Simulation summary

Task: estimate the LAK result for cubic MgScCu4 in F-43m (+2% [111] uniaxial strain).
Answer: DOS within ~0.2 eV of E_F 0.486 states/eV per atom

Task: estimate the PBEsol result for La4Ti2MgZnN2 in I4/mmm.
Answer: S-wave velocity of the polycrystalline material 2.694 km/s and θ_D^el 318.7 K